{"compound": "Ni2Cu3Ag3Al2", "space_group": "Pm", "method": "MS-B86bl", "remark": "doubtful: it includes the strain energy of another functional's geometry", "E_mix (ref. NiCu3Al and NiAg3Al, both R3m) [meV per atom]": 27.32}